- Ti₄Zn in I4/mmm, +2.4% biaxial strain in (100), no Poisson relaxation: vdW-DF3-opt2 density of electronic states g(E) within roughly 0.2 eV on either side of the Fermi level 1.385 states/eV per atom
- Co₂TeY₂ in P6̄m2: PBEsol density of electronic states g(E) within roughly 0.2 eV on either side of the Fermi level 0.921 states/eV per atom, degree of spin polarisation around E_F -44.03 %, Hill-averaged shear modulus G_H 43.83 GPa, Hill Young's modulus E_H 113.9 GPa, C11 154.2 GPa, C12 70.82 GPa
- ordered Ga₀.₆Al₀.₄P₀.₆Sb₀.₄ in R3m: AM05 density of electronic states g(E) within roughly 0.2 eV on either side of the Fermi level 0.029 states/eV per atom
- Au₂SSnTe₃Zn in Cm: r2SCAN density of electronic states g(E) within roughly 0.2 eV on either side of the Fermi level 0.087 states/eV per atom
- CMgNi₂Ru in P4/mmm: LDA (VWN) density of electronic states g(E) within roughly 0.2 eV on either side of the Fermi level 0.286 states/eV per atom
- HfZr2 in P-6m2: SCAN density of electronic states g(E) within roughly 0.2 eV on either side of the Fermi level 0.951 states/eV per atom, Fermi velocity averaged over the Fermi surface 3.346 10⁵ m/s
- CaCrMnP2 in I-4m2, +1.5% biaxial strain in the (100) plane: PBEsol density of electronic states g(E) within roughly 0.2 eV on either side of the Fermi level 0.584 states/eV per atom, degree of spin polarisation around E_F -6.37 %, highest spin moment of any atom 1.667 μB, strain energy 3.421 meV/atom, half-trace of the in-plane stress tensor (compression negative) 2.354 GPa
- Ti2Se in P63/mmc, on the lattice of Hf2Se: PBEsol density of electronic states g(E) within roughly 0.2 eV on either side of the Fermi level 0.822 states/eV per atom
- ordered Sn₀.₃₇₅Si₀.₆₂₅ in R3m, pressure: 2 GPa: PBEsol density of electronic states g(E) within roughly 0.2 eV on either side of the Fermi level 0.040 states/eV per atom
- AsNb in P4/nmm: LDA density of electronic states g(E) within roughly 0.2 eV on either side of the Fermi level 0.440 states/eV per atom, Fermi velocity averaged over the Fermi surface 3.908 10⁵ m/s
- CNTiV in R3̄m: HSE03 density of electronic states g(E) within roughly 0.2 eV on either side of the Fermi level 0.358 states/eV per atom
- AlAsGaN in R3m: rev-vdW-DF2 density of electronic states g(E) within roughly 0.2 eV on either side of the Fermi level 0.141 states/eV per atom
- Mo₅Nb₂Ta in I4/mmm: LDA density of electronic states g(E) within roughly 0.2 eV on either side of the Fermi level 0.520 states/eV per atom
- Pt₆SnTa in P4/mmm: r2SCAN density of electronic states g(E) within roughly 0.2 eV on either side of the Fermi level 0.482 states/eV per atom
- ordered Sb₁.₅P₀.₅As₂Al in R3m: mTASK density of electronic states g(E) within roughly 0.2 eV on either side of the Fermi level 0.295 states/eV per atom
- AgZr₃ in Pm3̄n, in the Zr₃Zn lattice: PBEsol density of electronic states g(E) within roughly 0.2 eV on either side of the Fermi level 1.284 states/eV per atom
- AgAl₆Cu in P4/mmm: WC density of electronic states g(E) within roughly 0.2 eV on either side of the Fermi level 0.345 states/eV per atom
- Mo₃N₅Nb₂ in P6̄m2, in the W₂Mo₃N₅ lattice: HSE12s density of electronic states g(E) within roughly 0.2 eV on either side of the Fermi level 0.314 states/eV per atom
- Cu2IrZn in P4/mmm: HSE06 density of electronic states g(E) within roughly 0.2 eV on either side of the Fermi level 0.392 states/eV per atom, Fermi velocity averaged over the Fermi surface 5.935 10⁵ m/s
- Hf₂Pd in I4/mcm: r2SCAN density of electronic states g(E) within roughly 0.2 eV on either side of the Fermi level 0.940 states/eV per atom, polarization-averaged intraband plasma energy 2.054 eV, intraband plasma energy for polarisation parallel to the basal plane 1.722 eV, ω_p ∥ c 2.594 eV, orientation-averaged ρλ product 31.08 10⁻¹⁶ Ω m², ρ_0λ within the basal plane 38.98 10⁻¹⁶ Ω m²
- GaPtZr in P6₃/mmc, -0.75% [112̄0] uniaxial strain: PBEsol density of electronic states g(E) within roughly 0.2 eV on either side of the Fermi level 0.561 states/eV per atom, strain energy 0.573 meV/atom, axial stress under uniaxial loading (tensile positive) -1.699 GPa
- HfMgPtRh in I4̄m2: vdW-DF3-opt1 density of electronic states g(E) within roughly 0.2 eV on either side of the Fermi level 0.354 states/eV per atom, Fermi velocity averaged over the Fermi surface 6.019 10⁵ m/s
- GaNi₂Si in P4/mmm: SCAN+rVV10 density of electronic states g(E) within roughly 0.2 eV on either side of the Fermi level 0.236 states/eV per atom, Fermi velocity averaged over the Fermi surface 8.108 10⁵ m/s
- LaPdGe2Si in I4mm, +2% biaxial strain in the (100) plane: HSE06 density of electronic states g(E) within roughly 0.2 eV on either side of the Fermi level 0.214 states/eV per atom, half-trace of the in-plane stress tensor (compression negative) 3.080 GPa